Calculations on a (010)-oriented surface of CaBiO2Cl (P21/m, no. 11) (10.2 Å film) with HSE06 yield an ionization potential of 6.14 eV.
Calculations on a 2D sheet of At (Cmce, no. 64) (4 layers) with rVV10 yield an ionization potential of 5.64 eV.